Calculated properties

BaHf6N8 (space group Pmm2)
functional: r2SCAN+rVV10
E_form: -1.86 eV per atom

BaW4Al2B4 (space group I-42m)
functional: r²SCAN
E_form: -0.23 eV per atom

CaSnI4 (space group P2/m)
functional: r²SCAN
E_form: -1.20 eV per atom

K2MgSnO4 (space group P2/c)
functional: HSE
E_form: -1.88 eV per atom

MgZrRh2 (space group P63/mmc)
functional: r²SCAN
E_form: -0.59 eV per atom

Ni25Si9 (space group P-3)
functional: r²SCAN
E_form: -0.44 eV per atom

PuO2(SO4) (space group C2/m)
functional: r2SCAN+rVV10
E_form: -2.12 eV per atom

Hf2O3S (space group P4/nmm)
functional: r2SCAN+rVV10
E_form: -3.31 eV per atom

NaTi7V7O24(SO4) (space group P1)
functional: HSE
E_form: -2.76 eV per atom

AsP3S6 (space group P-1)
functional: HSE06+D3
E_form: -0.17 eV per atom

ThScCu4 (space group F-43m)
functional: r²SCAN
E_form: -0.12 eV per atom

LiHfCu2 (space group I-42m)
functional: GGA-PBEsol
E_form: -0.03 eV per atom

NiSeS (space group Imma)
functional: r²SCAN
E_form: -0.32 eV per atom

Ba2HfS5 (space group P2)
functional: r²SCAN
E_form: -1.91 eV per atom

NaCrTiO4 (space group Pmc21)
functional: r²SCAN
E_form: -2.75 eV per atom

Cu3SbTe4 (space group Pmn21)
functional: r²SCAN
E_form: -0.08 eV per atom

Sr3SiO (space group Pnma)
functional: r²SCAN
E_form: -1.49 eV per atom

CsKLi4Se2S (space group P4/nmm)
functional: HSEsol
E_form: -1.35 eV per atom

Ti5Ta4Sn4C6 (space group P3m1)
functional: GGA-PBEsol
E_form: -0.72 eV per atom

Ba6Zn2MnHfMo2O18 (space group Immm)
functional: r2SCAN+U
E_form: -2.73 eV per atom

10H-SiC (space group P3m1)
functional: r2SCAN+rVV10
E_form: -0.32 eV per atom
observed: SiC (phase not stated): formation enthalpy -65.3 kJ/mol, or -0.338 eV/atom (298 K)

Ir5Si4 (space group P-1)
functional: r²SCAN
E_form: -0.56 eV per atom

Ta2Ru8Al7Ge (space group Amm2)
functional: revTPSS
E_form: -0.69 eV per atom

CsScSe2 (space group R3m)
functional: r²SCAN
E_form: -1.83 eV per atom